We ran DD-r2SCAN on a defect pair of a fluorine interstitial defect and calcium at the hafnium position (F_i–Ca_Hf) in m-hafnia (net spin 1 μB at charge -2 and 0 μB at charge -3, in a metastable form at charge -3) (remark: one charge is never the lowest (negative U); the host also self-traps holes; such values missed their lab check) and found that its vertical emission energy if radiative (hole capture at charge -3) is 1.23 eV and its vertical photoionization energy (hole release from charge -2) is 4.66 eV. We ran DD-r2SCAN on germanium at the hafnium position (Ge_Hf) in ordered Hf0.5Zr0.5O2 (space group Pc, monoclinic) (net spin 1 μB at charge -1 and 0 μB at charge -2) (remark: one charge is never the lowest (negative U); such values missed their lab check) and found that its vertical emission energy if radiative (electron capture at charge -1) is 0.94 eV and its vertical photoionization energy (electron release from charge -2) is 3.55 eV. When Cd on Ti's site in tetragonal SrTiO3 (space group I4/mcm) (net spin 1 μB at charge -1 and 0 μB at charge -2) is calculated with HISS (remark: one charge is never the lowest (negative U); depends on the cell's size; may include a distortion of the host itself; such values missed their lab check), the vertical emission energy if radiative (electron capture at charge -1) is 1.52 eV and the vertical photoionization energy (hole release from charge -1) is 2.54 eV. When manganese at the zirconium position (Mn_Zr) in baddeleyite (zirconium dioxide) (net spin 4 μB at charge +1 and 3 μB at charge 0) is calculated with HISS (remark: the spin is unsure; such values missed their lab check), the vertical emission energy if radiative (electron capture at charge +1) is 3.61 eV. We ran DFT (r2SCAN) on arsenic at the oxygen position (As_O) in sapphire (aluminum oxide) (net spin 0 μB at charge +3 and 1 μB at charge +2, in a metastable form at charge +2) (remark: it has rearranged away from the named sites; one charge is never the lowest (negative U); such energies were too low in their lab check) and found that its vertical emission energy if radiative (electron capture at charge +3) is 1.78 eV, its vertical photoionization energy (electron release from charge +2) is 5.46 eV, its vertical emission energy if radiative (hole capture at charge +2) is 1.69 eV and its vertical photoionization energy (hole release from charge +3) is 5.37 eV. We ran hybrid DFT (HSE06) on a defect pair of a missing gallium atom and hafnium at the indium position (v_Ga–Hf_In) in IGZO (InGaZnO4) (space group P2/m, monoclinic) (with its cations ordered, on the In site with 6 O neighbours at a mean 2.19 Å, net spin 1 μB at charge +1 and 2 μB at charge 0, in a metastable form at charge +1) (remark: may be a broken-symmetry spin state; one charge is never the lowest (negative U); such energies were too low in their lab check) and found that its vertical emission energy if radiative (electron capture at charge +1) is 1.54 eV and its vertical photoionization energy (hole release from charge +1) is 1.48 eV. When a defect pair of a silicon antisite on the nitrogen site and magnesium at the silicon position (Si_N–Mg_Si) in β-silicon nitride (on the N site with 3 Si neighbours at a mean 1.73 Å, net spin 0 μB at charge +1 and 1 μB at charge 0) is calculated with DFT (r2SCAN) (remark: such energies were too low in their lab check), the vertical emission energy if radiative (electron capture at charge +1) is 1.65 eV, the vertical photoionization energy (electron release from charge 0) is 3.49 eV, the vertical emission energy if radiative (hole capture at charge 0) is 1.50 eV and the vertical photoionization energy (hole release from charge +1) is 3.34 eV. When a defect pair of fluorine at the carbon position and a carbon antisite on the silicon site (F_C–C_Si) in 4H-silicon carbide (on the hexagonal site of Si and the quasi-cubic site of C, net spin 0 μB at charge +3 and 1 μB at charge +2, in a metastable form at charge +3) is calculated with hybrid DFT (HSE06) (remark: such energies were too low in their lab check), the vertical emission energy if radiative (electron capture at charge +3) is 1.93 eV, the vertical photoionization energy (electron release from charge +2) is 2.62 eV, the vertical emission energy if radiative (hole capture at charge +2) is 0.52 eV and the vertical photoionization energy (hole release from charge +3) is 1.21 eV.